Formula	System	Theory	Remark	Broken backbonds per supercell
S-adsorbed Nb(110) (θ = 1.1 S/nm², initially adsorbate-free surface)	cell area 0.92 nm²	r2SCAN+rVV10	-	0
fluorinated MgO(111) with 13.1 bridging F per nm² and 8.7 adsorbed HF per nm²	cell area 0.92 nm²	r2SCAN+rVV10	a rebuilt layer, which a real surface needn't reach	32
C54-type TiSi2(001), clean and reconstructed, after S adsorption at 7.7 nm⁻²	cell area 1.57 nm²	r2SCAN+rVV10	a rebuilt layer, which a real surface needn't reach	21
β-Si3N4(10-10) with 4.5 NH2 per nm² and 4.5 NH per nm², after exchanging 3.0 NH2 per nm² for Cl	cell area 1.32 nm²	r2SCAN+rVV10	-	0
Si(110):H, one H on each top Si atom, after substituting I for 7.2 H per nm²	cell area 1.25 nm²	r2SCAN+rVV10	a rebuilt layer, which a real surface needn't reach	3
hydroxylated tetragonal SrTiO3(001) (SrO termination, reconstructed) with Sr-Sr bridging OH and lattice OH, after replacing 6.6 OH per nm² with Cl	cell area 1.21 nm²	r2SCAN+rVV10	a rebuilt layer, which a real surface needn't reach	7
CoSi2(111) with Si–Co–Si trilayer termination and 8.2 Br atoms nm⁻² adsorbed on the initially clean surface	cell area 1.10 nm²	r2SCAN+rVV10	-	0
SiO2(0001) α-quartz surface bearing 9.7 F atoms per square nanometre, after each of 2.8 O atoms per square nanometre was swapped for 2 F atoms	cell area 1.44 nm²	r2SCAN+rVV10	-	0
11.6 HBr nm⁻² on initially bare hexagonal La2O3(0001)	cell area 1.20 nm²	r2SCAN+rVV10	a rebuilt layer, which a real surface needn't reach	34
OH/H2O-terminated GaN(0001) (3:1, one ligand on every top Ga) after HF adsorption at 7.6 nm⁻²	cell area 1.05 nm²	r2SCAN+rVV10	a rebuilt layer, which a real surface needn't reach; the polar slab has an unscreened field; the starting surface has a lower form	7
rutile GeO2(110) fluorinated to 5.6 terminal and 5.6 bridging F/nm² and then modified by replacing 3.7 O/nm² at 2 F per O removed	cell area 1.07 nm²	r2SCAN+rVV10	a rebuilt layer, which a real surface needn't reach; sensitive to the slab's thickness	8
initially bare Pd(100), after adsorbing 6.6 Cl per nm²	1.21 nm² cell	r2SCAN+rVV10	its electronic state is in doubt; r2SCAN+rVV10's magnetism here may be an artefact	0